m-zirconia, As_{Zr}, M_tot = 1 μ_B at q = -2, M_tot = 0 μ_B at q = -3 by DD-r²SCAN (remark: one charge is never the lowest (negative U); the same atoms are lower as another defect; a lower electronic state was found; such values missed their lab check) → vertical photoionization energy for electron emission from charge state -3 1.88 eV
wurtzite GaN [P63mc], F on N's site next to Mn on Ga's site, net spin 4 μB at charge 0 and 5 μB at charge -1 by HSE06 hybrid DFT (remark: one charge is never the lowest (negative U); may be a broken-symmetry spin state; it has rearranged away from the named sites; such energies were too low in their lab check) → vertical photoionization energy for electron emission from charge state -1 1.57 eV, vertical luminescence energy for valence-band hole capture, initial defect charge -1 1.64 eV
hexagonal lanthanum oxide [P-3m1], C_{O}, net spin moment: 1 μB for charge +1, 2 μB for charge 0, metastable defect configuration for charge 0 by HISS (remark: one charge is never the lowest (negative U); such values missed their lab check) → vertical photoionization energy for electron emission from charge state 0 2.12 eV
quartz (silica) [P3_221], B_{Si}–P_{Si} center, net spin moment: 1 μB for charge -1, 0 μB for charge -2, metastable defect configuration for charge -1 by r2SCAN meta-GGA (remark: one charge is never the lowest (negative U); the pair isn't bound at some charges; such energies were too low in their lab check) → vertical photoionization energy for electron emission from charge state -2 4.33 eV, vertical luminescence energy for valence-band hole capture, initial defect charge -2 2.28 eV
fluorite calcium fluoride, Y_{Ca}, net spin moment: 1 μB for charge 0, 0 μB for charge -1, metastable defect configuration for charge 0 by r2SCAN meta-GGA (remark: one charge is never the lowest (negative U); such energies were too low in their lab check) → vertical photoionization energy for electron emission from charge state -1 2.04 eV, vertical luminescence energy for valence-band hole capture, initial defect charge -1 5.99 eV
corundum (alumina), Ga_{Al}–H_{i} center, M_tot = 0 μ_B at q = -1, M_tot = 1 μ_B at q = -2 by HISS (remark: such values missed their lab check) → vertical photoionization energy for electron emission from charge state -2 2.70 eV, vertical luminescence energy for valence-band hole capture, initial defect charge -2 6.74 eV
HZO [Pc], Al_{Zr}, M_tot = 2 μ_B at q = +1, M_tot = 1 μ_B at q = 0 by r2SCAN meta-GGA (remark: the same atoms are lower as another defect; one charge would lose its carrier to a band; the host also self-traps holes; such energies were too low in their lab check) → vertical optical transition energy for hole ionization at q = +1 0.86 eV
anatase (titanium dioxide), N_{O}, net spin moment: 2 μB for charge +3, 1 μB for charge +2, metastable defect configuration for charge +3 by DD-r²SCAN (remark: one charge is never the lowest (negative U); the host also self-traps holes; such values missed their lab check) → vertical optical transition energy for hole ionization at q = +3 3.11 eV